Computed values

[WC] hexagonal TiNbGe(10-10) surface (P-62m), 5.9 Å thin film (remark: doubtful: it includes the strain energy of another functional's geometry): surface energy = 2.51 J/m²
[HISS+SOC] PdAu4Al (Amm2), (010) surface, 8.0 Å film (remark: doubtful: it includes the strain energy of another functional's geometry): surface energy = 1.12 J/m²
[vdW-DF3-opt1] rhombohedral Mg3Au2Ag2(0001) surface (R-3m), 20.1 Å thin film (remark: doubtful: it includes the strain energy of another functional's geometry): surface energy = 1.08 J/m²
[SevenNet-l3i5 (machine-learned potential)] rhombohedral SrPdF6(11-20) surface (R-3m), 10.9 Å thin film: surface energy = 0.15 J/m²
[SevenNet-l3i5 (machine-learned potential)] tetragonal Ba2Ag3Se2S2(100) surface (I4/mmm), 7.1 Å thin film: surface energy = 0.28 J/m²
[r²SCAN] Zr2AuGe2 (P4/mbm), (100) surface, 3.4 Å film: surface energy = 1.42 J/m²
[LAK] GaAlSb2 (Pmn21), (100) surface, 4.3 Å film (remark: doubtful: it includes the strain energy of another functional's geometry): surface energy = 0.47 J/m²
[LDA] cubic Ca3Cu4Ga4(001) surface (I-43m), 11.1 Å thin film (remark: doubtful: it includes the strain energy of another functional's geometry): surface energy = 1.38 J/m²
[PBEsol] orthorhombic AuSn(100) surface (Pnma), 8.7 Å thin film: surface energy = 0.79 J/m²
[LDA] monoclinic MgZnSi2O6(110) surface (C2/c), 12.9 Å thin film (remark: doubtful: it includes the strain energy of another functional's geometry): surface energy = 1.30 J/m²
[HSE12s] monoclinic La6SbBi5(010) surface (C2/m), 6.9 Å thin film (remark: doubtful: it includes the strain energy of another functional's geometry): surface energy = 0.98 J/m²
[PBEsol] Nb6Mo (C2/m), (100) surface, 5.1 Å film: surface energy = 2.65 J/m²
[PET-MAD-S 1.6 (machine-learned potential)] rhombohedral SrPdGa2(11-20) surface (R-3m), 6.5 Å thin film: surface energy = 0.98 J/m²
[PBEsol] tetragonal SrRhAuGa2(110) surface (P4/nmm), 8.7 Å thin film: surface energy = 1.15 J/m²
[r²SCAN] PtAg3 (Pm-3m), (311) surface, 3.6 Å film: surface energy = 1.32 J/m²
[PBEsol] KGdPdO3 (C2/m), (100) surface, 12.5 Å film: surface energy = 0.69 J/m²